First-principles data

At the r2SCAN+rVV10 level, the reaction Si-O + H2O → Si-OH + H-O of one molecule with one Si-O bond in amorphous SiO_x network with stoichiometry x = 1.75 (represented by Si40O70) (a single typical 1.62 Å bond between the attacked Si (bound to 4 O) and the leaving O (bound to 2 Si, bond angle 125°)) (remark: barely checked against measurements; the glass is a bond-switching model; probably about 0.2 eV too low, to judge by coupled cluster on molecules; the highest of 2 saddles) shows an energy of the activated complex relative to the free gas and the bare glass of 1.15 eV and an E_TS − E(lowest state of the molecule beside the bond) of 1.64 eV.

At the optB88-vdW//r2SCAN+rVV10 level, the reaction HCOOH → O2CH* + H* (by O-H scission) on amorphous Al2O3 with 7.2 OH/nm² (surface cell area 1.11 nm²) (remark: r2SCAN+rVV10 missed its lab check on barriers; one patch of a glass that a learned potential made; the slab has a lower form) shows an energy of the transition state with respect to the separated reactants of -1.03 eV.

At the optB88-vdW//r2SCAN+rVV10 level, the reaction [C5H8O2]H* + RuO4 → [C5H8O2]ORuO2(OH)* at a full inhibitor layer of pivalic acid (bound by tBuCOOH + OH* → C5H9O2* + H2O; 2.8 per nm²), less one molecule per cell, on amorphous SiO2 with 4.1 OH/nm² (surface cell area 1.45 nm²) (remark: not checked against measurements; one patch of a glass that a learned potential made; the slab has a lower form) shows an energy of the transition state with respect to the separated reactants of 0.76 eV, an E_TS − E_IS, with the adsorbed state as initial state (IS) of 1.42 eV and a final-state energy with products adsorbed, relative to reactants at infinite separation of -1.21 eV.

According to optB88-vdW//r2SCAN+rVV10, the reaction [C2H5O]* + Hf(NMe2)4 → NMe2* + [C2H5O]Hf(NMe2)3 (Hf(NMe2)4 = tetrakis(dimethylamido)hafnium) at a full inhibitor layer of ethanol (bound by EtOH + OH* → C2H5O* + H2O; 4.7 per nm²) on amorphous Ta2O5 with 4.7 OH/nm² (surface cell area 1.27 nm²) (remark: not checked against measurements; from a constrained structure, not a true saddle; one patch of a glass that a learned potential made; the products lie above the transition state; the slab has a lower form) has an energy of the transition state with respect to the separated reactants of -0.64 eV.